First-principles data

Crystal & Space group & Case & Method & Remark & Result \\
\hline
triclinic C8H6BrN3O2 & P-1, triclinic & biaxially strained by -1.2% in the (001) plane & rVV10 & - & calculated band gap 2.7 eV \\
orthorhombic MnFe3PdPt5 & Pmm2, orthorhombic & - & MACE-MPA-0 (machine-learned potential) & not the ground state & volume 15 Å³/atom \\
trigonal Hf2SnSSe5 & P3m1, trigonal & - & evGW0@r2SCAN & - & calculated smallest direct gap 1.911 eV \\
trigonal Ti3Ru4Ni2Al3 & P-3m1, trigonal & - & TM & doubtful: it includes the strain energy of another functional's geometry & energy of formation -0.7 eV/atom \\
Co3Al2 & R-3m & - & r2SCAN & - & lattice constant a 4.941 Å; lattice constant c 18.17 Å; density 5.984 g/cm³; mean distance to the nearest neighbour 2.460 Å; shortest distance from Al to its first shell of neighbours 2.456 Å; longest distance from Al to its first shell of neighbours 2.605 Å \\
BaSrPb2Se4 & P2/m & - & LDA & - & hole mass (harmonic mean over directions) 0.291 m_e \\
LuBiC3N6 & R3 & - & HLE16 & - & mean electron mass 1.24 m_e \\
tetragonal NbMnGa & I4mm, tetragonal & in the VMnGa lattice & WC & - & density of states within about 0.2 eV of the Fermi level 0.967 states/eV per atom; mean Fermi velocity 2.185 10⁵ m/s \\